Simulation summary

* In3GaAl2N6 [P3m1], -2.4% biaxial strain in the (0001) plane: PET-OMAD-S (machine-learned potential) (remark: without LO-TO splitting) maximum zone-center phonon frequency (no LO-TO splitting) 786 cm^-1